Calculations on a Ga atom (bonded to 4 O; 3.65 Å from the defect) at an O vacancy (charge +2; the missing O was bonded to 2 In and 2 Ga; nearest metals In at 2.3 Å, Ga at 2.5 Å, In at 2.6 Å, Ga at 3.0 Å and Ga at 3.3 Å) in amorphous InGaZnO4 with a low mass density of 5.53 g cm⁻³ with HSE06 on r2SCAN geometries (remark: such values missed their lab check; a learned potential made the glass) yield a ⁷¹Ga C_Q of 23.5 MHz. Calculations on SiI2CH3* → CH3* + SiI2* on TiSi2(021) (C49, Si-term., a < c < b) with harmonic transition-state theory on r2SCAN+rVV10//rev-vdW-DF2 (remark: the same calculation in rev-vdW-DF2 missed its lab check on barriers; further bonds break past the saddle) yield a lg(k_fwd/s⁻¹) at 200 °C of -3.6, a lg(k_fwd/s⁻¹) at 300 °C of -0.7 and a lg(k_fwd/s⁻¹) at 400 °C of 1.3. With B3LYP-D4/C-PCM with no outer waters, we obtain for aqueous [NiCl2(H2O)4]⁺ (octahedral, doublet) (remark: spin-contaminated) a largest harmonic vibrational wave number ν̃ of 3820 cm^-1. With r2SCAN, we obtain for Si3Ge in the P-4m2 structure with 4.17% N occupancy of the Si sublattice (1.5×10²¹ cm⁻³) (ordered alloy, periodic array of neutral dopants, site beside 4 Si, at the undoped r2SCAN lattice, site symmetry m) (remark: not checked against measurements; another form is close in energy, and other methods may prefer it) an average linear lattice strain if the cell were allowed to relax of -0.881 %, a stress-free strain along c of -0.949 %, a linear strain transverse to c on releasing the cell constraint of -0.846 %, a dopant-induced linear strain normalized to dopant density of -5.84 Å^3 and a calculated E_g(strained) − E_g(unstrained) for the dopant-induced lattice strain alone of -0.054 eV. Calculations on an O atom (of a hydroxyl; neighbours Ga at 1.86 Å (which has 4 O), In at 2.31 Å (6 O), Zn at 2.39 Å (5 O); H at 0.973 Å; 0.97 Å from the defect) at interstitial H (charge +1; as a hydroxyl; nearest metals Ga at 2.4 Å, In at 2.5 Å, Zn at 2.8 Å, Ga at 2.9 Å and In at 3.4 Å) in a-InGaZnO (In:Ga:Zn = 2:2:1) with HSE06 ΔSCF on r2SCAN geometries (remark: a learned potential made the glass; without the cell's charged background, about 0.2 eV higher per unit of positive charge) yield an O 1s core-level binding energy shift relative to the O average in the defect-free film of 1.91 eV. With HSE06, we obtain for W in an interstitial position in Si (ground-state configuration in each charge state) a relaxation volume ΔV_rel of the 0 charge state of 2.4 Å^3, a slope of the defect formation energy versus biaxial strain in the (001) plane (tensile positive) for charge state 0 of -18 meV/% and a dE_f/dε (uniaxial stress ∥ [110], tensile ε > 0, q = 0) of -9 meV/%. Calculations on the band of the O-H stretch of OH bonded to two Hf (one mode per cell) at the reacting site after the step O-H* + HfBr4 → O-HfBr3* + HBr on hydroxylated monoclinic HfO2(-111), with 2.3 terminal OH and 2.3 bridging OH per nm² (1.3 nm² cell) with r2SCAN+rVV10 (remark: such values missed their lab check in r2SCAN+rVV10; the product may have lower forms) yield a harmonic frequency of 3784 cm^-1, a ν_anh (Morse estimate) of 3594 cm^-1 and a harmonic vibrational frequency upon H-to-D isotopic substitution of 2754 cm^-1. With r2SCAN+rVV10, we obtain for the reaction SnH2* → Sn* + H2(g) (elimination from an adsorbed fragment; the group's H leaves with one of its own H atoms) bridging neighbouring atoms of two dimers in one row (Ge and Ge) on Ge monolayer on Si(001)-(2×1), bare except at the reaction site (A = 2.36 nm² per surface cell) (remark: not checked against measurements; the surface rearranged as it relaxed) a product desorption energy of 0.08 eV.